Simulation summary

r²SCAN+rVV10 gives the reaction O-SiHCl2* + H → O-SiCl2* + H2 (hydrogen abstraction by a radical; following O-H* + SiHCl3 → O-SiHCl2* + HCl; the grafted Si is bonded to one O of the surface) on hydroxylated α-cristobalite SiO2(101) (single silanols, 4.9 OH/nm²) (1.63 nm² cell) (remark: not checked against measurements) an intrinsic activation energy (adsorbed state to transition state) of 0.01 eV, a transition-state energy relative to the separated reactants of -0.02 eV, a reverse activation energy relative to the adsorbed products of 0.65 eV and an overall energy barrier including desorption (largest rise from any state to a subsequent one) of 0.07 eV.

DD-r²SCAN gives Se on C's site in 4H-SiC (P63mc) (on the hexagonal site of C, net spin 0 μB at charge +2 and 1 μB at charge +1) a trap level Et − Ev (+2/+1) of 2.60 eV and a trap depth Ec − Et (+2/+1) of 0.91 eV.

binary-encounter-Bethe (BEB) theory on Hartree-Fock orbitals with an ωB97M-V threshold gives gaseous IrF3 (name: iridium trifluoride) (remark: not checked against measurements; Hartree-Fock's electronic state may differ from DFT's) a total electron-impact ionization cross section at 100 eV of 7.17 Å², a total electron-impact ionization cross section at 200 eV of 6.59 Å², a total electron-impact ionization cross section at 500 eV of 4.37 Å² and a total electron-impact ionization cross section at 1000 eV of 2.79 Å².

DFT-PBEsol gives As substituting for Si at the coincidence interface of B20 CoSi(001) with Ti-terminated TiN(111) (one solute atom per 1.15 nm², matched at 6:15 surface cells, rotated by 0°, TiN strained by 1.5% and -2.4%) (remark: not checked against measurements; an idealized interface, with no sites tried inside the TiN; the interface was relaxed in a higher electronic state) an E_seg at the most stable segregation site, relative to a substitutional site in bulk CoSi (negative if bound) of -0.77 eV.

r²SCAN on r²SCAN+rVV10 geometries gives a surface Ni atom (bonded to 4 Si, and to N of the adsorbate; 0.2 Å above the adsorbate-free surface's top heavy atom) beside intact adsorbed NF3 on clean (010) face of orthorhombic NiSi (Pnma, shortest axis b) (coverage 0.89 per nm²) (remark: the thin slab distorts; the surface is metastable, as it has a lower form; at best metastable, as a reacted form is lower) a Bader charge on Ni in the ground state of -0.32 e and a Bader charge of Ni with the core hole (hole charge included) of 0.04 e.

HSE06 on r²SCAN geometries predicts that an In atom (neighbours O at 2.12, 2.14, 2.16, 2.17 and 2.32 Å; nearest metal Zn at 3.07 Å; 5.14 Å from the defect) at an O vacancy holding one H (charge 0; as H on metal; the missing O was bonded to 4 In; nearest metals In at 2.1 Å, In at 2.2 Å, In at 2.6 Å, In at 2.7 Å and Ga at 3.6 Å) in InGaZnO4 (amorphous, low density, 5.53 g/cm³) (remark: a learned potential made the glass; this form is never the stable one in HSE06) has a s contribution to the local spin moment in the PAW sphere of 0.001 electrons, a l = 1 projected spin population in the atom's PAW augmentation sphere of 0.000 electrons and an atomic d spin population ρd within the PAW radius of 0.000 electrons.

r²SCAN+rVV10 predicts that wurtzite AlN with 8.33% Dy on the cation sublattice (stress-free, one quasi-random Al44Dy4N48 cell) (remark: this method missed its lab check) has a thickness-mode electromechanical coupling coefficient kt² of 8.4 %.

ωB97M-V//ωB97X-D3(BJ) gives the gas-phase dissociation nBu⁺ (rearranged) → 1-C4H8⁺ + H (parent molecule: butyl radical) (remark: not checked against measurements) a dissociation energy D_0 of 3.74 eV.